| compound | space group | theory | E$_{form}$ [eV/atom] |
|---|---|---|---|
| Zn$_3$Al$_2$Se$_6$ | R3 | GGA-PBEsol | -0.73 |
| InPS | C2/m | rev-vdW-DF2 | -0.28 |